compound  space group  functional  reaction exothermicity with solid nickel [eV per Ni atom]  mass of Ni taken up in step 1 relative to initial sample mass [%]
W₇ReC₈  P-6m2, #187  DFT (r2SCAN)  0.02  1.2